Simulation summary

According to LDA, Sn6Ga2Mn in P-62m, no. 189 (remark: not the ground state) has a magnetic moment of 0.28 μB per atom.